First-principles data

We ran r2SCAN on trigonal As2PbZn2 in P-3m1, No. 164 and found that its states at the Fermi level per eV per atom of its element (Zn 3d) is 0.002, its states at the Fermi level per eV per atom of its element (Pb 6s) is 0.013, its states at the Fermi level per eV per atom of its element (Pb 6p) is 0.10, its states at the Fermi level per eV per atom of its element (As 4s) is 0.004 and its states at the Fermi level per eV per atom of its element (As 4p) is 0.033.

We ran r2SCAN on SrMg2Au2In in P-3m1 and found that its states at the Fermi level per eV per atom of its element (Sr 4d) is 0.62, its states at the Fermi level per eV per atom of its element (Au 5d) is 0.048, its states at the Fermi level per eV per atom of its element (In 5s) is 0.035 and its states at the Fermi level per eV per atom of its element (In 5p) is 0.66.

When rhombohedral CaLa2Pd9 in R-3m, No. 166 is calculated with r2SCAN, the states at the Fermi level per eV per atom of its element (Ca 3d) is 0.15, the states at the Fermi level per eV per atom of its element (La 5d) is 0.39, the states at the Fermi level per eV per atom of its element (La 4f) is 0.030 and the states at the Fermi level per eV per atom of its element (Pd 4d) is 0.32.

When tetragonal As2MnZr in P4/nmm, No. 129 is calculated with r2SCAN, the states at the Fermi level per eV per atom of its element (Zr 4d) is 0.42, the states at the Fermi level per eV per atom of its element (Mn 3d) is 0.75, the states at the Fermi level per eV per atom of its element (As 4s) is 0.025 and the states at the Fermi level per eV per atom of its element (As 4p) is 0.14.

We ran r2SCAN on monoclinic CNb6S2 in P21/c, No. 14 and found that its states at the Fermi level per eV per atom of its element (Nb 4d) is 0.62, its states at the Fermi level per eV per atom of its element (C 2p) is 0.11 and its states at the Fermi level per eV per atom of its element (S 3p) is 0.062.

When monoclinic Ga2Ni4Sc3 in C2/m, No. 12 is calculated with r2SCAN, the states at the Fermi level per eV per atom of its element (Sc 3d) is 0.62, the states at the Fermi level per eV per atom of its element (Ni 3d) is 0.43, the states at the Fermi level per eV per atom of its element (Ga 4s) is 0.027 and the states at the Fermi level per eV per atom of its element (Ga 4p) is 0.43.

We ran r2SCAN on YbZn2P2 in P-3m1 and found that its states at the Fermi level per eV per atom of its element (Yb 5d) is 0.062, its states at the Fermi level per eV per atom of its element (Yb 4f) is 0.57, its states at the Fermi level per eV per atom of its element (Zn 3d) is 0.003 and its states at the Fermi level per eV per atom of its element (P 3p) is 0.037.

We ran r2SCAN on orthorhombic AlGaY in Pnma, No. 62 and found that its states at the Fermi level per eV per atom of its element (Y 4d) is 1.05, its states at the Fermi level per eV per atom of its element (Ga 4s) is 0.019, its states at the Fermi level per eV per atom of its element (Ga 4p) is 0.19 and its states at the Fermi level per eV per atom of its element (Al 3p) is 0.31.

When Sc2Ru3Al in P63/mmc is calculated with r2SCAN, the states at the Fermi level per eV per atom of its element (Sc 3d) is 0.56, the states at the Fermi level per eV per atom of its element (Ru 4d) is 0.66 and the states at the Fermi level per eV per atom of its element (Al 3p) is 0.29.

We ran r2SCAN+rVV10 on monoclinic Bi6PdRh in C2/m, No. 12 and found that its states at the Fermi level per eV per atom of its element (Rh 4d) is 0.57, its states at the Fermi level per eV per atom of its element (Pd 4d) is 0.31, its states at the Fermi level per eV per atom of its element (Bi 6s) is 0.068 and its states at the Fermi level per eV per atom of its element (Bi 6p) is 0.31.

When orthorhombic AuMgSc in Pnma, No. 62 is calculated with r2SCAN, the states at the Fermi level per eV per atom of its element (Sc 3d) is 0.88 and the states at the Fermi level per eV per atom of its element (Au 5d) is 0.046.

When orthorhombic BaGa2Pt in Cmcm, No. 63 is calculated with r2SCAN, the states at the Fermi level per eV per atom of its element (Ba 5d) is 0.53, the states at the Fermi level per eV per atom of its element (Pt 5d) is 0.26, the states at the Fermi level per eV per atom of its element (Ga 4s) is 0.044 and the states at the Fermi level per eV per atom of its element (Ga 4p) is 0.50.

When rhombohedral IrMn3Zr2 in R-3m, No. 166 is calculated with r2SCAN, the states at the Fermi level per eV per atom of its element (Zr 4d) is 0.96, the states at the Fermi level per eV per atom of its element (Mn 3d) is 0.56 and the states at the Fermi level per eV per atom of its element (Ir 5d) is 0.26.

We ran r2SCAN+U on Fe3O2(O2)3 in R-3m and found that its states at the Fermi level per eV per atom of its element (Fe 3d) is 0.019 and its states at the Fermi level per eV per atom of its element (O 2p) is 0.071.

We ran r2SCAN on tetragonal GaIn2Mg in P4/mmm, No. 123 and found that its states at the Fermi level per eV per atom of its element (In 5s) is 0.10, its states at the Fermi level per eV per atom of its element (In 5p) is 0.27, its states at the Fermi level per eV per atom of its element (Ga 4s) is 0.12 and its states at the Fermi level per eV per atom of its element (Ga 4p) is 0.28.

When Mg11Ni4In9 in Cmmm is calculated with r2SCAN, the states at the Fermi level per eV per atom of its element (Ni 3d) is 0.48, the states at the Fermi level per eV per atom of its element (In 5s) is 0.094 and the states at the Fermi level per eV per atom of its element (In 5p) is 0.51.

We ran r2SCAN on rhombohedral Ag6F12Tc in R-3, No. 148 and found that its states at the Fermi level per eV per atom of its element (Ag 4d) is 0.80, its states at the Fermi level per eV per atom of its element (Tc 4d) is 0.29 and its states at the Fermi level per eV per atom of its element (F 2p) is 0.18.

We ran r2SCAN on VFeZn2 in I4/mmm and found that its states at the Fermi level per eV per atom of its element (V 3d) is 0.99, its states at the Fermi level per eV per atom of its element (Fe 3d) is 0.47 and its states at the Fermi level per eV per atom of its element (Zn 3d) is 0.013.

We ran r2SCAN on orthorhombic CrMnTi in Amm2, No. 38 and found that its states at the Fermi level per eV per atom of its element (Ti 3d) is 0.61, its states at the Fermi level per eV per atom of its element (Cr 3d) is 0.63 and its states at the Fermi level per eV per atom of its element (Mn 3d) is 0.56.

When cubic AuPd2Sb in Fm-3m, No. 225 is calculated with r2SCAN, the states at the Fermi level per eV per atom of its element (Pd 4d) is 0.23, the states at the Fermi level per eV per atom of its element (Au 5d) is 0.086, the states at the Fermi level per eV per atom of its element (Sb 5s) is 0.044 and the states at the Fermi level per eV per atom of its element (Sb 5p) is 0.43.

When La2PtGa7 in P-4m2 is calculated with r2SCAN, the states at the Fermi level per eV per atom of its element (La 5d) is 0.54, the states at the Fermi level per eV per atom of its element (La 4f) is 0.12, the states at the Fermi level per eV per atom of its element (Pt 5d) is 0.28, the states at the Fermi level per eV per atom of its element (Ga 4s) is 0.053 and the states at the Fermi level per eV per atom of its element (Ga 4p) is 0.22.

When orthorhombic GaPZr2 in Cmcm, No. 63 is calculated with r2SCAN, the states at the Fermi level per eV per atom of its element (Zr 4d) is 0.63, the states at the Fermi level per eV per atom of its element (Ga 4s) is 0.006, the states at the Fermi level per eV per atom of its element (Ga 4p) is 0.14 and the states at the Fermi level per eV per atom of its element (P 3p) is 0.085.

When orthorhombic Ru2Sn2Zn3 in Pnma, No. 62 is calculated with r2SCAN, the states at the Fermi level per eV per atom of its element (Ru 4d) is 0.52, the states at the Fermi level per eV per atom of its element (Zn 3d) is 0.012, the states at the Fermi level per eV per atom of its element (Sn 5s) is 0.015 and the states at the Fermi level per eV per atom of its element (Sn 5p) is 0.22.

When orthorhombic Mo3NbW4 in Pmmm, No. 47 is calculated with r2SCAN, the states at the Fermi level per eV per atom of its element (Nb 4d) is 0.35, the states at the Fermi level per eV per atom of its element (W 5d) is 0.32 and the states at the Fermi level per eV per atom of its element (Mo 4d) is 0.38.

When orthorhombic As2Ca3Ni6Sb4 in Immm, No. 71 is calculated with r2SCAN, the states at the Fermi level per eV per atom of its element (Ca 3d) is 0.28, the states at the Fermi level per eV per atom of its element (Ni 3d) is 0.62, the states at the Fermi level per eV per atom of its element (Sb 5s) is 0.042, the states at the Fermi level per eV per atom of its element (Sb 5p) is 0.34, the states at the Fermi level per eV per atom of its element (As 4s) is 0.030 and the states at the Fermi level per eV per atom of its element (As 4p) is 0.29.

We ran r2SCAN on rhombohedral Ta7W in R-3m, No. 166 and found that its states at the Fermi level per eV per atom of its element (Ta 5d) is 0.99 and its states at the Fermi level per eV per atom of its element (W 5d) is 0.70.

When monoclinic Ca8GaIr2 in C2/m, No. 12 is calculated with r2SCAN, the states at the Fermi level per eV per atom of its element (Ca 3d) is 0.55, the states at the Fermi level per eV per atom of its element (Ir 5d) is 0.24, the states at the Fermi level per eV per atom of its element (Ga 4s) is 0.023 and the states at the Fermi level per eV per atom of its element (Ga 4p) is 1.64.

When Y5Bi4Se in I4/m is calculated with r2SCAN+rVV10, the states at the Fermi level per eV per atom of its element (Y 4d) is 0.37, the states at the Fermi level per eV per atom of its element (Bi 6s) is 0.002, the states at the Fermi level per eV per atom of its element (Bi 6p) is 0.074 and the states at the Fermi level per eV per atom of its element (Se 4p) is 0.032.

We ran r2SCAN on rhombohedral Au3InPd3 in R-3m, No. 166 and found that its states at the Fermi level per eV per atom of its element (Pd 4d) is 0.24, its states at the Fermi level per eV per atom of its element (Au 5d) is 0.081, its states at the Fermi level per eV per atom of its element (In 5s) is 0.095 and its states at the Fermi level per eV per atom of its element (In 5p) is 0.28.

We ran r2SCAN on YSc3Hf2N6 in C2/m and found that its states at the Fermi level per eV per atom of its element (Y 4d) is 0.22, its states at the Fermi level per eV per atom of its element (Sc 3d) is 0.30, its states at the Fermi level per eV per atom of its element (Hf 5d) is 0.33 and its states at the Fermi level per eV per atom of its element (N 2p) is 0.061.

When orthorhombic Cu6La5O4S7 in Imma, No. 74 is calculated with r2SCAN, the states at the Fermi level per eV per atom of its element (La 5d) is 0.025, the states at the Fermi level per eV per atom of its element (La 4f) is 0.017, the states at the Fermi level per eV per atom of its element (Cu 3d) is 0.36, the states at the Fermi level per eV per atom of its element (O 2p) is 0.016 and the states at the Fermi level per eV per atom of its element (S 3p) is 0.36.

We ran r2SCAN on antiperovskite CTi3Tl and found that its states at the Fermi level per eV per atom of its element (Ti 3d) is 0.92, its states at the Fermi level per eV per atom of its element (Tl 6s) is 0.00, its states at the Fermi level per eV per atom of its element (Tl 6p) is 0.023 and its states at the Fermi level per eV per atom of its element (C 2p) is 0.031.